| compound | system | theory | remark | result |
|---|---|---|---|---|
| gaseous Ge(CH2SiMe3)Cl3 | name: trichloro(trimethylsilylmethyl)germane | binary-encounter-Bethe (BEB) theory on Hartree-Fock orbitals with an ωB97M-V threshold | not checked against measurements | Maxwell-averaged electron ionisation rate coefficient ⟨σv⟩ at Te = 2 eV 3.3e-16 m³/s; Maxwell-averaged electron ionisation rate coefficient ⟨σv⟩ at Te = 3 eV 3.6e-15 m³/s; Maxwell-averaged electron ionisation rate coefficient ⟨σv⟩ at Te = 5 eV 2.8e-14 m³/s; Maxwell-averaged electron ionisation rate coefficient ⟨σv⟩ at Te = 10 eV 1.7e-13 m³/s |
| amorphous Ta2O5 film surface with an areal OH density of 4.7/nm² | tris(acetylacetonato)ruthenium adsorbed, 1.27 nm² cell | transition-state theory on r2SCAN+rVV10 | not checked against measurements; crowded by its periodic images; one patch of a glass that a learned potential made; the slab has a lower form | Arrhenius activation energy for molecular desorption (250 °C) 1.83 eV; log10 of the attempt frequency for molecular desorption in s⁻¹ at 250 °C 21.7; 150 °C rate constant for desorption as the intact molecule, as log10(k/s⁻¹) -0.1; 250 °C rate constant for desorption as the intact molecule, as log10(k/s⁻¹) 4.1; 350 °C rate constant for desorption as the intact molecule, as log10(k/s⁻¹) 6.9; 450 °C rate constant for desorption as the intact molecule, as log10(k/s⁻¹) 8.9 |